First-principles data

alpha-quartz SiO2, Cu interstitial defect, spin magnetic moments of 0 and 1 μB in charge states +1 and 0, respectively / r²SCAN (remark: one charge is never the lowest (negative U); one vibration describes it poorly; such values missed their lab check) / Huang–Rhys factor in charge state +1, starting from the geometry of charge state 0: 130 / effective phonon energy ħΩ in charge state +1, along the +1/0 configuration coordinate: 20 meV / effective phonon energy ħΩ in charge state 0, along the +1/0 configuration coordinate: 17 meV / emission FWHM at 0 K for hole capture in charge state 0: 0.61 eV
monoclinic HfO2 in P21/c, Cr dopant on a Hf site, spin magnetic moments of 3 and 4 μB in charge states -1 and -2, respectively / HSE06 (remark: one vibration describes it poorly; such values missed their lab check) / Huang–Rhys factor in charge state -1, starting from the geometry of charge state -2: 58 / effective phonon energy ħΩ in charge state -1, along the -1/-2 configuration coordinate: 34 meV / Huang–Rhys factor in charge state -2, starting from the geometry of charge state -1: 54 / effective phonon energy ħΩ in charge state -2, along the -1/-2 configuration coordinate: 21 meV
wurtzite GaN, complex of a vacancy on the N sublattice and a H interstitial defect, spin magnetic moments of 0 and 1 μB in charge states +2 and +1, respectively / HSE06 (remark: one charge is never the lowest (negative U); one vibration describes it poorly; such values missed their lab check) / Huang–Rhys factor in charge state +2, starting from the geometry of charge state +1: 35 / effective phonon energy ħΩ in charge state +2, along the +2/+1 configuration coordinate: 33 meV / effective phonon energy ħΩ in charge state +1, along the +2/+1 configuration coordinate: 41 meV / emission FWHM at 0 K for hole capture in charge state +1: 0.49 eV
β-Si3N4, O interstitial defect, spin magnetic moments of 1 and 0 μB in charge states -1 and -2, respectively / r²SCAN (remark: one charge is never the lowest (negative U); one vibration describes it poorly; from an extrapolated curve; such values missed their lab check) / Huang–Rhys factor in charge state -1, starting from the geometry of charge state -2: 56